Computed values

amorphous InGaZnO4 of low density (5.53 g/cm³), In atom (bonded to 6 O; 2.72 Å from the defect) at an O vacancy holding two H (charge +2; as one H on metal and a hydroxyl; the missing O was bonded to 1 In and 2 Ga; nearest metals Ga at 1.7 Å, In at 2.2 Å, Ga at 2.5 Å, Zn at 3.0 Å and Ga at 3.5 Å) | r2SCAN (remark: such values missed their lab check, which had only other elements; a learned potential made the glass) | QCC C_Q for In-115: 182 MHz | quadrupolar asymmetry parameter η$_{Q}$: 0.56
wurtzite-type Ga$_{0.75}$Sc$_{0.25}$N with lanthanum substituted on 16.7% of the cation sites, stress-free, one quasi-random Ga28Sc12La8N48 cell | HSE06 (remark: this method missed its lab check) | computed band gap (counting any defect levels): 2.74 eV
gas-phase reaction Sn(iPr-fmd)2 → Sn(iPr-fmd) + iPr-fmd, iPr-fmd: N,N'-diisopropylformamidinato | PBE0-D3(BJ) (remark: not checked against measurements) | bond dissociation enthalpy (BDE) at 298 K: 293.8 kJ/mol | ΔS of reaction at T = 298 K and p = 1 bar: 222 J/(mol K)
O vacancy next to 2 substitutional N on 2 neighboring O sites, near the interface of amorphous HfO$_{2}$ on amorphous In$_{2}$O$_{3}$, 2.0 Å into the amorphous HfO2 from interface 1 | r2SCAN (remark: one site in one model; a nearby site is lower; a lower state of another sort isn't counted; includes a wider rearrangement of the stack; an unsure charge correction; the same calculation in HSE06 missed its lab check) | thermodynamic charge-state transition energy (+4/+3) measured from the valence band top of amorphous In$_{2}$O$_{3}$: 0.53 eV
wurtzite gallium nitride, gallium-on-nitrogen antisite, net spin 2 μB at charge 0 and 1 μB at charge -1 | HISS (remark: the carrier changes its orbital on the way; such barriers missed their lab check, and real ones can be far lower) | non-radiative electron-capture barrier by Marcus theory, starting from charge state 0: 0.08 eV
isolated neutral Li–O atom pair, lowest electronic state found, classical scattering by the repulsive part of the potential, by centre-of-mass energy | scalar-relativistic r2SCAN (remark: not checked against measurements) | elastic momentum-transfer cross section Q$_{m}$ at 100 eV: 0.804 Å² | elastic momentum-transfer cross section Q$_{m}$ at 300 eV: 0.352 Å² | elastic momentum-transfer cross section Q$_{m}$ at 1000 eV: 0.123 Å² | elastic momentum-transfer cross section Q$_{m}$ at 3000 eV: 0.0354 Å²
amorphous indium gallium zinc oxide with an atomic ratio of In:Ga:Zn = 10:1:1, O atom (neighbours Zn at 2.10 Å (which has 5 O), In at 2.10 Å (5 O), In at 2.20 Å (5 O), In at 2.27 Å (6 O); 2.49 Å from the defect) at interstitial H (charge 0; as H on metal; nearest metals Zn at 1.8 Å, In at 2.4 Å, Ga at 2.7 Å, In at 3.0 Å and Ga at 3.1 Å) | r2SCAN (remark: a learned potential made the glass; this form is never the stable one in HSE06) | ¹⁷O Fermi contact term: -15.0 MHz | smallest-magnitude principal value of the ¹⁷O hyperfine tensor: -2.8 MHz | ¹⁷O hyperfine tensor eigenvalue of second-largest magnitude: -2.9 MHz | largest-magnitude principal component of the oxygen-17 hyperfine interaction: -39.3 MHz
adsorbate-free W (110) facet, surface W atom (bonded to H and 10 W, and to C and Si of the adsorbate; 0.1 Å above the adsorbate-free surface's top heavy atom; one of 2 alike) beside the adsorbed product of the step SiMe3(NMe2) → SiMe3* + NMe2*, coverage 0.88 per nm² | PBEsol ΔSCF on r2SCAN+rVV10 geometries (remark: its lab check passed, but had no case like this; the product may have lower forms) | E$_{B}$(W 4f7/2) (E$_{F}$ = 0, calibrated to one experimental line): 31.33 eV | ΔBE(W 4f7/2) vs. the substrate peak: -0.06 eV
bare monoclinic HfO2(-111), one impact of a neutral 50 eV Ar atom, incident along the normal, aimed at a point 0.1 Å from the highest atom, which is O, on a line that passes 0.10 Å from O at the top and 1.82 Å from Hf 0.9 Å below the top, slab at 0 K, depths below the host's highest atom, negative above it | r2SCAN molecular dynamics (remark: one trajectory, not a mean) | E$_{kin}$ of the slab at 0.8 fs: 0.00 eV | E$_{kin}$ of the slab at 5 fs: 0.00 eV | E$_{kin}$ of the slab at 9.2 fs: 0.04 eV | E$_{kin}$ of the slab at 13.6 fs: 1.65 eV | E$_{kin}$ of the slab at 19.2 fs: 10.49 eV | E$_{kin}$ of the slab at 20.4 fs: 12.78 eV
gas-phase ion-pair formation e⁻ + PMe2(NCO) → PMe(NCO)⁺ + CH3⁻ + e⁻ | r2SCAN-D4//ωB97X-D3(BJ) (remark: not checked against measurements) | minimum energy thermochemically required for the reaction at 0 K: 10.84 eV
amorphous gallium zinc oxide with an atomic Ga:Zn ratio of 2:1, O atom (bonded to 3 Zn; 3.16 Å from the defect) at interstitial H (charge -1; as H on metal; nearest metals Zn at 1.6 Å, Zn at 1.7 Å, Zn at 2.4 Å, Zn at 2.8 Å and Ga at 3.5 Å) | LAK on r2SCAN geometries (remark: such values missed their lab check; a learned potential made the glass; usually not the lowest form at this charge; includes a lasting rearrangement of the glass) | nuclear quadrupole coupling constant C_Q of ¹⁷O: 4.30 MHz
zinc-blende GaAs (space group F-43m), interstitial Al, charge +3 | PBEsol | diagonal element of the isotropic on-site force-constant matrix of Al: 7.3 eV/Å²
breaking of the Si-O bond in a cluster model of SiO$_{2}$, SiF$_{3}$-OSi(OSiH$_{3}$)$_{3}$, on reaction with H$_{3}$PO$_{4}$ in the aqueous phase, 3 further explicit waters, etchant at 1 mol/L, associative path | ωB97M-V/C-PCM//B3LYP-D4 (remark: this method missed its lab check; the change with temperature is unreliable) | log10(k$_{Eyring}$/s⁻¹) per bond at 80 °C with 1 mol/L etchant: 3.3 | log10(k$_{Eyring}$/s⁻¹) per bond at 160 °C with 1 mol/L etchant: 3.0
aqueous Si–Ge cleavage reaction between HF$_{2}$⁻ and Si(OSiH$_{3}$)(GeH$_{3}$)$_{2}$-GeH$_{3}$ (a molecular model of SiGe with a native oxide overlayer), 3 further explicit waters, etchant at 1 mol/L, associative path | ωB97M-V/C-PCM//B3LYP-D4 (remark: this method missed its lab check) | relative Gibbs energy of TS4 (2 H transfers, 25 °C, separated reactants taken as zero): 57.6 kJ/mol | free energy of the product complex with respect to the isolated reactants at 25 °C: -74.8 kJ/mol
L21 Ni$_{2}$VGa, r2SCAN structure | HSE06 (remark: the lattice has imaginary phonons at 295 K in one or more functionals) | G/A (ballistic) across (001): 0.623 ×10¹⁵ S/m² | G/A (ballistic) across (110): 0.648 ×10¹⁵ S/m² | G/A (ballistic) across (111): 0.675 ×10¹⁵ S/m²
acid dissociation [ZnCl$_{2}$(H$_{2}$O)$_{2}$] ⇌ [ZnCl$_{2}$(OH)(H$_{2}$O)]⁻ + H⁺ in water | ωB97M-V/SMD//B3LYP-D4 with no outer waters and a literature proton hydration energy (remark: this method missed its lab check; the method's mean absolute error on like measurements is 4.1 log units) | ionisation constant pKa at 25 °C: 7.2 | Δ$_{r}$G° at 25 °C: 40.9 kJ/mol
amorphous Al2O3 with 7.2 F per nm², reaction Al* + PMe3(g) → Al(PMe3)* at a top Al atom (originally bonded to 2 O and 2 F), 1.11 nm² cell | r2SCAN+rVV10 (remark: not checked against measurements; one patch of a glass that a learned potential made; the surface is metastable, as it has a lower form) | energy change on ligand uptake: -1.67 eV
amorphous In-Ga-Zn oxide (In:Ga:Zn = 2:2:1), O atom (bonded to 2 Ga and 1 Zn; 2.48 Å from the defect) at interstitial H (charge -1; as a hydroxyl; nearest metals Ga at 2.3 Å, In at 2.4 Å, In at 2.4 Å, Zn at 2.5 Å and Ga at 2.5 Å) | r2SCAN (remark: such values missed their lab check; a learned potential made the glass; it may ionize in a larger cell; metals trap two of the electrons, and in HSE06 such forms are almost never as stable as charge +1) | nuclear quadrupole coupling constant C_Q of ¹⁷O: 5.48 MHz | quadrupolar asymmetry parameter η$_{Q}$: 0.45
the second intermediate in the aqueous cleavage of the Zr-O bond of Zr(OH)3-OSi(OH)3 (a cluster model of a silicate of Zr) by HCl, 3 further explicit waters, etchant at 1 mol/L, its parts already together, a path on which the metal first binds the new group; at this point: with the bond whole and a new group other than water on the metal | ωB97M-V/SMD//B3LYP-D4 | Zr(central)–O(leaving) Wiberg index: 0.27 | central Zr atomic charge (IAO): 1.64 e | intrinsic atomic orbital (IAO) charge of the departing oxygen: -0.86 e | Zr-Cl Wiberg bond order (new bond): 0.60
OSG (SiCOH) with one methyl group per Si atom (modeled as Si$_{22}$C$_{22}$O$_{33}$H$_{66}$), one triplet O2 molecule, at one cell's bottleneck, centred 1.68 Å from the nearest atom of the undisturbed glass, closest contact O to H 2.18 Å | rev-vdW-DF2 on r2SCAN+rVV10 geometries (remark: not checked against measurements; the glass is a bond-switching model; the search can miss sites where the gas takes an electron or reacts; what the saddle joins is unconfirmed; the barrier is only a lower bound for its path; a lower path may be missing; the top is approximate, as no saddle converged) | activation energy of permeability (peak of the lowest-barrier path across the glass, gas-phase reference): 0.46 eV | diffusion barrier (highest point on the lowest-barrier path through the glass, relative to the lowest-energy site): 0.64 eV
gaseous GeCl3(NHtBu), name: (tert-butylamino)trichlorogermane | r2SCAN-D4//ωB97X-D3(BJ) (remark: not checked against measurements; the ion is at best metastable) | adiabatic IE: 8.51 eV
HCl-modified H:Si(100)-(2×1) (2.5 added HCl/nm², originally one H per dimer atom), recoil ejection of Cl from the surface, kick along the outward normal to the Cl atom, which has 1 Cl-Si bond to the surface and is outermost, 1.18 nm² cell at 0 K, one trajectory after a recoil of 4.792 eV | r2SCAN molecular dynamics | largest slab-atom displacement at the moment the ejected Cl$_{2}$(SiH) comes clear: 0.25 Å
reaction Ru(dmpd)2(g) → Ru(s) + 17/2 C(s) + 11/2 CH4(g), dmpd: 2,4-dimethylpentadienyl | rev-vdW-DF2 (remark: this method missed its lab check, putting depositions too far uphill) | reaction energy (electronic): -5.66 eV | reaction Gibbs energy at 200 °C with all gaseous species at partial pressures of 1 bar: -8.75 eV | reaction Gibbs energy at 300 °C with all gaseous species at partial pressures of 1 bar: -9.32 eV | reaction Gibbs energy at 400 °C with all gaseous species at partial pressures of 1 bar: -9.88 eV
dissociative (e,2e) ionization of gas-phase Fe(CO)(NO) to CO⁺ and neutral Fe(NO) | r2SCAN-D4//ωB97X-D3(BJ) (remark: not checked against measurements; a ground state's spin is unsure) | minimum energy thermochemically required for the reaction at 0 K: 15.86 eV
Co(0001) (clean surface), ordered monolayer of the carboxylic acid C7H6O2 (R-COOH → RCOO* + ½ H2, R = phenyl) | BEEF-vdW on rev-vdW-DF2 geometries (remark: this kind of calculation missed its lab check) | grafting density σ with minimum energy per molecule (σ = 3.17, 3.81 or 4.76): 4.76 molecules/nm²
cubic indium oxide, interstitial hydrogen next to nitrogen incorporated on the oxygen sublattice, charge 0, C1 symmetry, local vibrational mode: the 4th highest of 4, mainly a stretch of In-N | r2SCAN (remark: may lie within the host's longitudinal optical band) | mode kinetic energy fraction on the defect N: 0.35 | fractional contribution of a nearby oxygen atom to the kinetic energy of the mode (greater of 2 such contributions): 0.18 | normalised kinetic energy distribution (KED) weight of the O atom contributing less to the mode out of 2 nearby: 0.03 | angle of the mode eigenvector to a ⟨111⟩ axis at the defect's nitrogen atom: 23 deg
amorphous indium gallium zinc oxide with an atomic ratio of In:Ga:Zn = 1:3:2, O atom (bonded to 1 In, 1 Ga and 2 Zn; 3.05 Å from the defect) at an O vacancy (charge +2; the missing O was bonded to 1 In, 1 Ga and 1 Zn; nearest metals Zn at 2.4 Å, In at 2.5 Å, Ga at 2.8 Å, Zn at 3.1 Å and Zn at 3.3 Å) | LAK on r2SCAN geometries (remark: such values missed their lab check; a learned potential made the glass) | nuclear quadrupole coupling constant C_Q of ¹⁷O: -1.86 MHz
aqueous conversion of [Cu(C3H6NO2)(H2O)4]⁺ (octahedral, doublet, ligand bound by 1 amine N and 1 carboxyl O) to [Cu(C3H6NO2)(H2O)2]⁺ (square planar, doublet, ligand bound by 1 amine N and 1 carboxyl O), balanced by liquid water; ligand, in any protonation state: L-alaninate | LC-ωPBE-D3(BJ)/SMD//B3LYP-D4 with no outer waters (remark: not checked against measurements) | ΔG° at 25 °C: -2.0 kJ/mol
amorphous gallium zinc oxide with an atomic Ga:Zn ratio of 1:1, Ga atom (bonded to 4 O; 2.27 Å from the defect) at interstitial H (charge -1; as a hydroxyl; nearest metals Zn at 2.3 Å, Ga at 2.3 Å, Ga at 2.5 Å, Ga at 3.2 Å and Zn at 3.3 Å) | LAK on r2SCAN geometries (remark: such values missed their lab check; a learned potential made the glass; it may ionize in a larger cell; metals trap two of the electrons, and in HSE06 such forms are almost never as stable as charge +1; includes a lasting rearrangement of the glass) | ⁷¹Ga QCC (C_Q): 13.1 MHz
gas-phase reaction PH2Et → PH3 + C2H4 | PBE0-D3(BJ) (remark: not checked against measurements) | reaction enthalpy ΔH$_{r}$ at T = 298 K: 116.1 kJ/mol | ΔS of reaction at T = 298 K and p = 1 bar: 140 J/(mol K)
monoclinic ordered Hf$_{0.5}$Zr$_{0.5}$O$_{2}$ (space group #7), fluorine incorporated on the oxygen sublattice next to aluminum incorporated on the hafnium sublattice, an ordered alloy, in its lowest form at each charge | HSE06 (remark: not checked against measurements) | E(0/1−) - E$_{VBM}$: 5.43 eV | shift per unit pressure of the (0/-1) defect level measured from the valence band edge, E$_{T}$ − E$_{V}$: 17 meV/GPa | pressure coefficient of the (0/-1) transition level relative to the conduction band, as depth below the CBM: -6 meV/GPa
hexagonal molybdenum phosphide (space group #187), freestanding 0.8-nm-thick (0001)-oriented thin film, 5 atomic layers, both faces Mo-terminated, with 5.5 O atoms/nm² adsorbed in an ordered layer on the top face, 300 K, current along [11-20] | RPBE on rescaled r2SCAN geometries (remark: not checked against measurements) | G$_{ball}$/W: 6.11 G₀/nm | G$_{ballistic}$/A: 0.592 ×10¹⁵ S/m² | (G$_{bal}$/A)/(G$_{bal}$/A)_bulk: 0.979 | conductivity ratio σ/σ$_{bulk}$ assuming equal, constant relaxation times: 0.425